Computed values

[DFT-PBEsol] CrHfMo2N4 (P-6m2, #187), P-6m2 order with 14% unlike pairs: electronic density of states near the Fermi level (within about 0.4 eV) = 0.483 states/eV per atom, spin polarization near EF = 14.45 %, largest local spin magnetic moment μ_spin = 1.277 μ_B, total-energy difference E − E(ordered P3m1) = 0.331 meV/atom
[DFT (LDA)] Ge2HfPd4Si2Zr2 (Immm, #71): electronic density of states near the Fermi level (within about 0.4 eV) = 0.371 states/eV per atom
[optB86b-vdW] Ag3Au8 (C2/m, #12): electronic density of states near the Fermi level (within about 0.4 eV) = 0.272 states/eV per atom
[HISS] CoIr2PtSi2 (P3m1, #156): electronic density of states near the Fermi level (within about 0.4 eV) = 0.258 states/eV per atom, spin polarization near EF = 4.06 %, largest local spin magnetic moment μ_spin = 2.262 μ_B
[DFT-r2SCAN] Ta7Li6 (R-3m): electronic density of states near the Fermi level (within about 0.4 eV) = 0.755 states/eV per atom
[DFT-HSE06] Mn4P3 (C2/m, #12), at 9 GPa: electronic density of states near the Fermi level (within about 0.4 eV) = 0.336 states/eV per atom, spin polarization near EF = -23.17 %, largest local spin magnetic moment μ_spin = 3.344 μ_B
[DFT-r2SCAN] NiVO4 (C2/m): electronic density of states near the Fermi level (within about 0.4 eV) = 0.195 states/eV per atom, spin polarization near EF = 93.89 %, largest local spin magnetic moment μ_spin = 0.920 μ_B
[DFT-r2SCAN] CuNb2Ru6Ta3 (P4mm, #99): electronic density of states near the Fermi level (within about 0.4 eV) = 0.607 states/eV per atom